Calculated properties

Hdmap adsorbed on Ni-terminated δ-Ni2Si(100) (axes b < a < c), Hdmap: 1-dimethylamino-2-propanol
functional: rev-vdW-DF2
shortest bond from adsorbate O to surface Ni: 2.08 Å
shortest bond from adsorbate N to surface Ni: 2.07 Å
longest C-C bond length within the adsorbate: 1.53 Å
C-O bond length within the adsorbate: 1.47 Å
longest C-N bond length within the adsorbate: 1.49 Å

acetic acid adsorbed on bare NiSi(010), in the setting Pnma, whose b is the shortest axis, undissociated, 0.89 molecules/nm²
functional: r2SCAN+rVV10
remark: the thin slab distorts; the surface is metastable, as it has a lower form; at best metastable, as a reacted form is lower in r2SCAN+rVV10
shortest bond from adsorbate O to surface Ni: 2.07 Å
shortest bond from adsorbate C to surface Si: 1.99 Å
shortest bond from adsorbate O to surface Si: 1.68 Å
largest change in C-O bond length on adsorption: 0.193 Å
largest change in C-H bond length on adsorption: 0.007 Å
largest change in C-C bond length on adsorption: 0.006 Å

CH3CH2O on the (111) surface of nickel
functional: rev-vdW-DF2
shortest bond from adsorbate O to surface Ni: 1.95 Å
C-H bond length within the adsorbate: 1.10 Å
C-C bond length within the adsorbate: 1.51 Å
C-O bond length within the adsorbate: 1.45 Å